Calculated properties

1. Au2 Br1 I1 K4 (No. 10): r²SCAN+rVV10 shifted to the HSE06 gap threshold energy for direct absorption of 1 per micrometer 3.28 eV, calculated E_onset − Eg 0.11 eV, threshold energy for direct absorption of 10 per micrometer 3.48 eV, direct absorption coefficient at 589 nm 0.00 per μm, maximum theoretical PV efficiency for a 0.5-micrometer-thick absorber (direct absorption only) 2.5 %
2. Ca1 Cl3 F1 Rb2 (No. 71): r²SCAN+rVV10 shifted to the HSE06 gap threshold energy for direct absorption of 1 per micrometer 6.74 eV, calculated E_onset − Eg 0.16 eV, threshold energy for direct absorption of 10 per micrometer 7.51 eV, direct absorption coefficient at 589 nm 0.00 per μm, maximum theoretical PV efficiency for a 0.5-micrometer-thick absorber (direct absorption only) 0.0 %
3. MoO2(HPO4)·H2O (No. 11): r²SCAN+rVV10 shifted to the HSE06 gap threshold energy for direct absorption of 1 per micrometer 4.85 eV, calculated E_onset − Eg 0.19 eV, threshold energy for direct absorption of 10 per micrometer 4.92 eV, direct absorption coefficient at 589 nm 0.00 per μm, maximum theoretical PV efficiency for a 0.5-micrometer-thick absorber (direct absorption only) 0.0 %
4. Ag1 Cl6 K5 (No. 12): r²SCAN+rVV10 shifted to the HSE06 gap threshold energy for direct absorption of 1 per micrometer 6.15 eV, calculated E_onset − Eg 1.20 eV, threshold energy for direct absorption of 10 per micrometer 6.73 eV, direct absorption coefficient at 589 nm 0.00 per μm, maximum theoretical PV efficiency for a 0.5-micrometer-thick absorber (direct absorption only) 0.0 %
5. Ca1 Cd1 Cl2 O2 Sr1 (No. 8): r²SCAN shifted to the HSE06 gap threshold energy for direct absorption of 1 per micrometer 5.05 eV, calculated E_onset − Eg 0.31 eV, threshold energy for direct absorption of 10 per micrometer 5.78 eV, direct absorption coefficient at 589 nm 0.00 per μm, maximum theoretical PV efficiency for a 0.5-micrometer-thick absorber (direct absorption only) 0.0 %
6. C7H14Cl2O3 (No. 31): r²SCAN+rVV10 shifted to the HSE06 gap threshold energy for direct absorption of 1 per micrometer 7.20 eV, calculated E_onset − Eg 0.77 eV, threshold energy for direct absorption of 10 per micrometer 7.70 eV, direct absorption coefficient at 589 nm 0.00 per μm, maximum theoretical PV efficiency for a 0.5-micrometer-thick absorber (direct absorption only) 0.0 %
7. ramsdellite titanium dioxide: r²SCAN shifted to the HSE06 gap threshold energy for direct absorption of 1 per micrometer 4.28 eV, calculated E_onset − Eg 0.14 eV, threshold energy for direct absorption of 10 per micrometer 4.55 eV, direct absorption coefficient at 589 nm 0.00 per μm, maximum theoretical PV efficiency for a 0.5-micrometer-thick absorber (direct absorption only) 0.0 %
8. Hg1 Mg1 O2 (No. 15): r²SCAN shifted to the HSE06 gap threshold energy for direct absorption of 1 per micrometer 3.83 eV, calculated E_onset − Eg 0.52 eV, threshold energy for direct absorption of 10 per micrometer 4.37 eV, direct absorption coefficient at 589 nm 0.00 per μm, maximum theoretical PV efficiency for a 0.5-micrometer-thick absorber (direct absorption only) 0.2 %
9. I6 Sb1 Y1 (No. 5): r²SCAN+rVV10 shifted to the HSE06 gap threshold energy for direct absorption of 1 per micrometer 3.12 eV, calculated E_onset − Eg 0.10 eV, threshold energy for direct absorption of 10 per micrometer 3.23 eV, direct absorption coefficient at 589 nm 0.00 per μm, maximum theoretical PV efficiency for a 0.5-micrometer-thick absorber (direct absorption only) 3.1 %
10. Al2 Br8 Co1 (No. 12): r²SCAN+U+rVV10 shifted to the HSE06 gap threshold energy for direct absorption of 1 per micrometer 3.75 eV, calculated E_onset − Eg 0.04 eV, threshold energy for direct absorption of 10 per micrometer 4.41 eV, direct absorption coefficient at 589 nm 0.00 per μm, maximum theoretical PV efficiency for a 0.5-micrometer-thick absorber (direct absorption only) 0.4 %
11. Cl6 Mg1 Sn1 V1 (No. 163): r²SCAN+U shifted to the HSE06 gap threshold energy for direct absorption of 1 per micrometer 3.46 eV, calculated E_onset − Eg 0.11 eV, threshold energy for direct absorption of 10 per micrometer 3.79 eV, direct absorption coefficient at 589 nm 0.00 per μm, maximum theoretical PV efficiency for a 0.5-micrometer-thick absorber (direct absorption only) 1.4 %
12. lead(II) arsenate (No. 14): r²SCAN shifted to the HSE06 gap threshold energy for direct absorption of 1 per micrometer 4.76 eV, calculated E_onset − Eg 0.04 eV, threshold energy for direct absorption of 10 per micrometer 4.84 eV, direct absorption coefficient at 589 nm 0.00 per μm, maximum theoretical PV efficiency for a 0.5-micrometer-thick absorber (direct absorption only) 0.0 %
13. Zn2CoF6 (C2/c): r²SCAN+U shifted to the HSE06 gap threshold energy for direct absorption of 1 per micrometer 5.28 eV, calculated E_onset − Eg 0.77 eV, threshold energy for direct absorption of 10 per micrometer 6.94 eV, direct absorption coefficient at 589 nm 0.00 per μm, maximum theoretical PV efficiency for a 0.5-micrometer-thick absorber (direct absorption only) 0.0 %
14. Cl2 O1 Se1 (No. 14): r²SCAN+rVV10 shifted to the HSE06 gap threshold energy for direct absorption of 1 per micrometer 4.39 eV, calculated E_onset − Eg 0.05 eV, threshold energy for direct absorption of 10 per micrometer 4.54 eV, direct absorption coefficient at 589 nm 0.00 per μm, maximum theoretical PV efficiency for a 0.5-micrometer-thick absorber (direct absorption only) 0.0 %
15. Na3VO3Se (R3c): r²SCAN shifted to the HSE06 gap threshold energy for direct absorption of 1 per micrometer 4.09 eV, calculated E_onset − Eg 0.00 eV, threshold energy for direct absorption of 10 per micrometer 4.12 eV, direct absorption coefficient at 589 nm 0.00 per μm, maximum theoretical PV efficiency for a 0.5-micrometer-thick absorber (direct absorption only) 0.0 %
16. K3CoCl5 (I4/mcm): r²SCAN+U+rVV10 shifted to the HSE06 gap threshold energy for direct absorption of 1 per micrometer 4.61 eV, calculated E_onset − Eg 0.07 eV, threshold energy for direct absorption of 10 per micrometer 4.82 eV, direct absorption coefficient at 589 nm 0.00 per μm, maximum theoretical PV efficiency for a 0.5-micrometer-thick absorber (direct absorption only) 0.0 %
17. C7H12N6 (No. 2): r²SCAN+rVV10 shifted to the HSE06 gap threshold energy for direct absorption of 1 per micrometer 3.58 eV, calculated E_onset − Eg 0.07 eV, threshold energy for direct absorption of 10 per micrometer 3.76 eV, direct absorption coefficient at 589 nm 0.00 per μm, maximum theoretical PV efficiency for a 0.5-micrometer-thick absorber (direct absorption only) 0.9 %
18. Br1 F4 Pb2 Tl1 (No. 123): r²SCAN shifted to the HSE06 gap threshold energy for direct absorption of 1 per micrometer 3.96 eV, calculated E_onset − Eg 0.15 eV, threshold energy for direct absorption of 10 per micrometer 4.86 eV, direct absorption coefficient at 589 nm 0.00 per μm, maximum theoretical PV efficiency for a 0.5-micrometer-thick absorber (direct absorption only) 0.1 %
19. defect chalcopyrite cadmium thioaluminate: r²SCAN shifted to the HSE06 gap threshold energy for direct absorption of 1 per micrometer 4.05 eV, calculated E_onset − Eg 0.11 eV, threshold energy for direct absorption of 10 per micrometer 4.87 eV, direct absorption coefficient at 589 nm 0.00 per μm, maximum theoretical PV efficiency for a 0.5-micrometer-thick absorber (direct absorption only) 0.0 %
20. CaGa2Se2S2 (Cccm): r²SCAN shifted to the HSE06 gap threshold energy for direct absorption of 1 per micrometer 3.99 eV, calculated E_onset − Eg 0.84 eV, threshold energy for direct absorption of 10 per micrometer 4.14 eV, direct absorption coefficient at 589 nm 0.00 per μm, maximum theoretical PV efficiency for a 0.5-micrometer-thick absorber (direct absorption only) 0.0 %
21. Li3 Pm2 S6 Sm1 (No. 12): r²SCAN shifted to the HSE06 gap (remark: 4f levels left out) threshold energy for direct absorption of 1 per micrometer 3.54 eV, calculated E_onset − Eg 0.87 eV, threshold energy for direct absorption of 10 per micrometer 3.62 eV, direct absorption coefficient at 589 nm 0.00 per μm, maximum theoretical PV efficiency for a 0.5-micrometer-thick absorber (direct absorption only) 0.8 %
22. C5H6NO7V3 (No. 4): r²SCAN+rVV10 shifted to the HSE06 gap threshold energy for direct absorption of 1 per micrometer 3.05 eV, calculated E_onset − Eg 0.02 eV, threshold energy for direct absorption of 10 per micrometer 3.07 eV, direct absorption coefficient at 589 nm 0.00 per μm, maximum theoretical PV efficiency for a 0.5-micrometer-thick absorber (direct absorption only) 3.9 %
23. Li8PbO6 (R-3): r²SCAN shifted to the HSE06 gap threshold energy for direct absorption of 1 per micrometer 4.21 eV, calculated E_onset − Eg 0.12 eV, threshold energy for direct absorption of 10 per micrometer 4.44 eV, direct absorption coefficient at 589 nm 0.00 per μm, maximum theoretical PV efficiency for a 0.5-micrometer-thick absorber (direct absorption only) 0.0 %
24. C34H26Co2N8O10 (No. 2): r²SCAN+rVV10 shifted to the HSE06 gap threshold energy for direct absorption of 1 per micrometer 3.96 eV, calculated E_onset − Eg 0.03 eV, threshold energy for direct absorption of 10 per micrometer 4.12 eV, direct absorption coefficient at 589 nm 0.00 per μm, maximum theoretical PV efficiency for a 0.5-micrometer-thick absorber (direct absorption only) 0.0 %
25. Co2 Fe1 O6 Pa1 (No. 146): r²SCAN+U shifted to the HSE06 gap threshold energy for direct absorption of 1 per micrometer 3.04 eV, calculated E_onset − Eg 0.01 eV, threshold energy for direct absorption of 10 per micrometer 3.76 eV, direct absorption coefficient at 589 nm 0.00 per μm, maximum theoretical PV efficiency for a 0.5-micrometer-thick absorber (direct absorption only) 4.0 %
26. Br1 Cl1 Cs1 In1 (No. 160): r²SCAN+rVV10 shifted to the HSE06 gap threshold energy for direct absorption of 1 per micrometer 3.68 eV, calculated E_onset − Eg 0.18 eV, threshold energy for direct absorption of 10 per micrometer 4.35 eV, direct absorption coefficient at 589 nm 0.00 per μm, maximum theoretical PV efficiency for a 0.5-micrometer-thick absorber (direct absorption only) 0.6 %
27. CsRbNiH6 (P3m1): r²SCAN+rVV10 shifted to the HSE06 gap threshold energy for direct absorption of 1 per micrometer 4.28 eV, calculated E_onset − Eg 0.06 eV, threshold energy for direct absorption of 10 per micrometer 4.54 eV, direct absorption coefficient at 589 nm 0.00 per μm, maximum theoretical PV efficiency for a 0.5-micrometer-thick absorber (direct absorption only) 0.0 %
28. Cl4 F1 H3 Rb8 (No. 166): r²SCAN+rVV10 shifted to the HSE06 gap threshold energy for direct absorption of 1 per micrometer 5.06 eV, calculated E_onset − Eg 0.26 eV, threshold energy for direct absorption of 10 per micrometer 5.32 eV, direct absorption coefficient at 589 nm 0.00 per μm, maximum theoretical PV efficiency for a 0.5-micrometer-thick absorber (direct absorption only) 0.0 %
29. K2ICl (R-3m): r²SCAN shifted to the HSE06 gap + spin-orbit coupling threshold energy for direct absorption of 1 per micrometer 4.88 eV, calculated E_onset − Eg 0.30 eV, threshold energy for direct absorption of 10 per micrometer 6.08 eV, direct absorption coefficient at 589 nm 0.00 per μm, maximum theoretical PV efficiency for a 0.5-micrometer-thick absorber (direct absorption only) 0.0 %
30. PbO (P212121): r²SCAN shifted to the HSE06 gap threshold energy for direct absorption of 1 per micrometer 2.96 eV, calculated E_onset − Eg 0.18 eV, threshold energy for direct absorption of 10 per micrometer 3.15 eV, direct absorption coefficient at 589 nm 0.00 per μm, maximum theoretical PV efficiency for a 0.5-micrometer-thick absorber (direct absorption only) 4.7 %
31. InGeF5 (Immm): r²SCAN shifted to the HSE06 gap threshold energy for direct absorption of 1 per micrometer 5.18 eV, calculated E_onset − Eg 1.14 eV, threshold energy for direct absorption of 10 per micrometer 5.29 eV, direct absorption coefficient at 589 nm 0.00 per μm, maximum theoretical PV efficiency for a 0.5-micrometer-thick absorber (direct absorption only) 0.0 %
32. Br6 Cs2 K1 La1 (No. 14): r²SCAN+rVV10 shifted to the HSE06 gap threshold energy for direct absorption of 1 per micrometer 5.91 eV, calculated E_onset − Eg 0.08 eV, threshold energy for direct absorption of 10 per micrometer 5.96 eV, direct absorption coefficient at 589 nm 0.00 per μm, maximum theoretical PV efficiency for a 0.5-micrometer-thick absorber (direct absorption only) 0.0 %